First-principles data

orthorhombic AgAuCuVTe4 (P222)
functional: PET-MAD-S 1.6 (machine-learned potential)
formation energy per atom: -0.24 eV/atom

CaZn7O8 (P3m1)
functional: DFT (PBEsol)
formation energy per atom: -1.63 eV/atom

Ta2Pb (I4/mmm)
functional: SOGGA
formation energy per atom: 0.28 eV/atom

orthorhombic CaZn2AlSi (Imm2)
functional: DFT (r2SCAN)
formation energy per atom: -0.37 eV/atom

Hg5S2Se3 (I-4m2)
functional: PET-OMat-S (machine-learned potential)
formation energy per atom: -0.16 eV/atom

triclinic Ga2SnSi3O11 (P1)
functional: DFT (PBEsol)
remark: doubtful: it includes the strain energy of another functional's geometry
formation energy per atom: -2.23 eV/atom

tetragonal Ag2LuGaSe4 (I-4)
functional: DFT (r2SCAN)
formation energy per atom: -0.85 eV/atom

trigonal AgNaCu2Se2 (P-3m1)
functional: PET-OMat-S (machine-learned potential)
formation energy per atom: -0.33 eV/atom

hexagonal LiVI3 (P63/mmc)
functional: DFT (PBEsol)
remark: not the ground state
formation energy per atom: -0.67 eV/atom

hexagonal LaCuSb (P-6m2)
functional: hybrid DFT (HSE06)
formation energy per atom: -0.96 eV/atom

rhombohedral Mo2SSeTe2 (R3m)
functional: DFT-LDA
formation energy per atom: -0.51 eV/atom

trigonal Zr4Ga2CN (P-3m1)
functional: hybrid DFT (HSE06)
remark: doubtful: it includes the strain energy of another functional's geometry
formation energy per atom: -1.07 eV/atom